Calculated properties

Q: What does DFT (r2SCAN) give for the hafnium zirconium oxide HfZrO [No. 65]?
A: The ρ_calc is 10.05 g/cc, the decomposition energy (negative if stable) is 99 meV/atom, the cohesive energy (E_coh) is 6.82 eV per atom and the density of states at the Fermi level is 0.41 per eV per atom.

Task: estimate the DFT (PBEsol) result for intermetallic ScMgRhSn [No. 216].
Answer: atomic volume 17 Å3/atom

Q: What does isotropic Eliashberg theory in r²SCAN give for PmPt2B2C [I4/mmm]?
A: The isotropic Eliashberg Tc is 1.1 K.

Q: What does DFT (r2SCAN) give for VOF₃ [No. 88]?
A: The bulk modulus K is 14 GPa.

Q: What does AMSET without the carriers' screening of phonons (r²SCAN's bands fitted to HSE06's, with spin-orbit coupling) give for KBaBiUO₇ [No. 74] (temperature: 900, bands: hse06, carriers: electrons, doping: 19)?
A: The AMSET-calculated electron mobility μe at 900 K is 1 cm²/(V s), the AMSET-calculated n-type mobility at 900 K along the axis with the second-highest mobility is 0.0 cm²/(V s), the fraction of electron scattering due to polar phonons in the pure crystal at 900 K is 94 %, the electron POP scattering rate at 900 K (undoped crystal) is 978.3 per ps, the μe (n = 10¹⁹ cm⁻³, 900 K, AMSET) is 1 cm²/(V s) and the electrical conductivity σ calculated with AMSET for 10¹⁹ cm⁻³ electron doping at 900 K is 1 S/cm.

Task: estimate the HSE06+D3 result for B₆O₇N₅H₁₁ [No. 4].
Answer: atomic volume 8 Å3/atom

Q: What does r²SCAN+rVV10 give for intermetallic Ni₄Bi₃ [No. 63]?
A: The ρ_calc is 11.83 g/cc, the decomposition energy (negative if stable) is 93 meV/atom, the cohesive energy (E_coh) is 3.81 eV per atom and the density of states at the Fermi level is 0.63 per eV per atom.

Q: What does perturbation theory (r²SCAN) give for Sn2TeSe [P21] (temperature: 600, bands: hse06, carriers: electrons, doping: 19)?
A: The high-frequency dielectric constant ε∞ used in the AMSET calculation is 17.9.

Task: estimate the r²SCAN+D4 result for Si₂O [No. 194].
Answer: atomic volume 18 Å3/atom

Q: What does DFT (r2SCAN) give for the (013) face of silver cobalt platinum oxide AgCoPtO₄ [No. 74] (no spin) (remark: may be polar)?
A: The E_surf is 1.6 J/m^2.

Task: estimate the r²SCAN+rVV10 result for the osmium silver boride Os₃AgB₂ [No. 187].
Answer: shear modulus G 123 GPa and E-modulus 322 GPa

Task: estimate the DFT (r2SCAN) result for the (102̄) face of monoclinic Sr₂CaWO₆.
Answer: E_surf 1.2 J/m^2

Q: What does DFT (r2SCAN) give for the lead lutetium oxide Pb₄Lu₂O₇ [No. 4]?
A: The computed EP at the smallest direct gap is 1.26 eV.

Q: What does hybrid DFT (HSE06) give for Cu₂BeSiSe₄ [No. 7]?
A: The computed band gap is 2.4 eV.

Q: What does DFT (r2SCAN) give for the (111) face of famatinite-type InGa₃N₄ (remark: may be polar)?
A: The E_surf is 2.3 J/m^2.

Task: estimate the r²SCANh result for ZrZnPN [No. 156].
Answer: magnetization M 0.0 μB per atom

Task: estimate the hybrid DFT (HSE06) result for Ga3OCl5 [P-1].
Answer: computed band gap 4.8 eV

Q: What does DFT (r2SCAN) give for the magnesium hydride MgH₂ [No. 162] (temperature: 300)?
A: The lattice thermal conductivity along the most conductive direction at 300 K (BTE, r2SCAN) is 19.77 W/(m K), the direction-averaged phonon thermal conductivity of the isotopically pure crystal at 300 K from the Boltzmann transport equation with r2SCAN is 22.12 W/(m K), the τ_4ph⁻¹/τ_tot⁻¹ for heat-carrying modes (r2SCAN-BTE, T = 300 K) is 5.0 %, the Λ50 at 300 K (phonon BTE, r2SCAN) is 64.7 nm, the lattice thermal conductivity along the a axis at 300 K from the Boltzmann transport equation with r2SCAN is 19.65 W/(m K) and the b-axis lattice thermal conductivity at 300 K from the Boltzmann transport equation with r2SCAN is 19.65 W/(m K).

Q: What does Boltzmann equation in r²SCAN+U give for Ni6O7 [P-1] (remark: without scattering by spins)?
A: The lattice thermal conductivity anisotropy κ_max/κ_min at 300 K (r2SCAN+U, BTE) is 1.26, the lattice thermal conductivity along the least conductive direction at 300 K (BTE, r2SCAN+U) is 8.30 W/(m K) and the r2SCAN+U direction-averaged lattice thermal conductivity κL at 300 K is 9.70 W/(m K).

Q: What does r²SCAN+rVV10 with independent particles and G0W0's gap, where absorption reaches 1 per μm give for InGa3As4 [P-43m]?
A: The photon energy at which the absorption coefficient reaches 1 μm⁻¹ is 1.09 eV.

Q: What does Boltzmann equation in PET-MAD, on a structure that the potential relaxed and DFT didn't give for YAlTeO₆ [No. 149] (temperature: 300)?
A: The mean LTC at 300 K (phonon Boltzmann equation, machine-learned force field) is 12.66 W/(m K), the largest eigenvalue of the κl tensor at 300 K (MLIP + BTE) is 13.41 W/(m K), the lowest principal lattice thermal conductivity (LTC) at 300 K from a phonon BTE calculation with a machine learning potential (MLP) is 11.16 W/(m K), the κL anisotropy (max/min) at 300 K from the phonon BTE with an ML potential is 1.20, the mean lattice contribution to the thermal conductivity at 300 K with all elements monoisotopic (Boltzmann equation, machine-learnt potential) is 12.80 W/(m K) and the avg. phonon linewidth/frequency (300 K, BTE, ML potential) is 0.88 %.

Task: estimate the r²SCAN, intrinsic part, bands filled at 300 K result for intermetallic Pb₄Bi₃ [No. 148].
Answer: spin Hall conductivity (r2SCAN) 670 ħ/e S/cm and r2SCAN spin Hall conductivity with spin polarization parallel to the spin current 249 ħ/e S/cm

Task: estimate the DFT (r2SCAN) result for the (011̄1) face of GeSiB₃₈As₃₈ [No. 1] (remark: may be polar).
Answer: E_surf 1.7 J/m^2

Q: What does r²SCAN with the coupling to phonons give for Sc6S5 [C2/m]?
A: The Sommerfeld coefficient γ (r2SCAN, SOC-corrected where applicable) is 16.70 mJ/(mol K²).